amorphous 2:1:1 indium-gallium-zinc oxide, O atom (neighbours In at 2.07 Å (which has 5 O), In at 2.11 Å (5 O), In at 2.18 Å (6 O)), defect-free quenched configuration #1, spectral broadening 1 eV, measured ZnO peak used as the energy calibration standard by LAK with a full core hole on r2SCAN geometries (remark: such values missed their lab check; a learned potential made the glass) -> E_onset (O K-edge, σ = 0.25 Mb) 530.79 eV, absorption-weighted mean photon energy ⟨E⟩ at the O K edge from 528 to 548 eV 538.12 eV, O K-edge NEXAFS peak position (1st of 3) 532.6 eV, O K-edge absorption peak energy (2nd of 3 peaks) 537.3 eV, photon energy at the 3rd of 3 O K-edge absorption maxima 539.6 eV